1. bare amorphous HfO2, HfCl4 adsorbed on a full inhibitor layer of aniline (bound by aniline → C6H6N* + H*; 1.7 per nm²), 1.19 nm² cell: ωB97M-V//r2SCAN+rVV10 (remark: not checked against measurements; one patch of a glass that a learned potential made) molecular adsorption energy (negative if bound) -2.75 eV